{"formula": "Ni4Zn", "sg": "I4/m, #87", "xc": "HSE06 hybrid DFT", "density of states N(E) averaged over approximately EF ± 0.2 eV [states/eV per atom]": 0.399, "spin polarisation of the electronic states near the Fermi level [%]": -44.96, "maximum local spin moment [μ_B]": 0.739}
{"formula": "Mn4CuAl5", "sg": "P4/mmm, #123", "case": "(110) face, d_slab = 7.8 Å", "xc": "HSE06 hybrid DFT", "remark": "doubtful", "work function φ [eV]": 4.59}
{"formula": "Hf2IrNi3Si4", "sg": "P-4m2, #115", "case": "aluminum atom occupying a nickel lattice site (8-fold site), on 1 of 12 sublattice sites", "xc": "r2SCAN+rVV10", "density of states N(E) averaged over approximately EF ± 0.4 eV [states/eV per atom]": 0.324}
{"formula": "Rb2LiCrBr6", "sg": "P-3m1, #164", "case": "(10-10) face, d_slab = 12.6 Å", "xc": "r2SCAN+rVV10", "IP [eV]": 5.97}
{"formula": "HfCoAl", "sg": "P31m, #157", "xc": "MS-B86bl", "density of states N(E) averaged over approximately EF ± 0.4 eV [states/eV per atom]": 0.672}
{"formula": "Ba3Pd4Zn4", "sg": "I-43m, #217", "case": "(001) face, d_slab = 7.9 Å", "xc": "r2SCAN-L", "remark": "doubtful: it includes the strain energy of another functional's geometry", "E_surf [J m-2]": 0.78}
{"formula": "Mg4PdAu2", "sg": "R-3m, #166", "xc": "HSE06 hybrid DFT", "remark": "doubtful: it includes the strain energy of another functional's geometry", "formation energy [eV atom⁻¹]": -0.63}
{"formula": "Y7TaIr6Au2", "sg": "Imm2, #44", "case": "large pair separation", "xc": "DFT-LDA", "density of states N(E) averaged over approximately EF ± 0.4 eV [states/eV per atom]": 0.621}
{"formula": "NaC4N3", "sg": "P-1", "xc": "evGW0@r2SCAN", "calculated widest band gap in the vicinity of the Fermi level [eV]": 7.255, "calculated electronic gap between occupied and empty levels [eV]": 7.255}
{"formula": "La2Pd3Zn6", "sg": "P31m, #157", "case": "neutral zinc self-interstitial, 33 atoms/cell", "xc": "r2SCAN+SOC", "density of states N(E) averaged over approximately EF ± 0.4 eV [states/eV per atom]": 0.447}
{"formula": "Sc3FeGa3Sn2", "sg": "P-62m, #189", "xc": "DFT-LDA", "remark": "doubtful: it includes the strain energy of another functional's geometry", "formation energy [eV atom⁻¹]": -0.56}
{"formula": "Li2BeGeSe4", "sg": "I-4, #82", "xc": "DFT (PBEsol)", "ΘD (elastic) [K]": 254.8}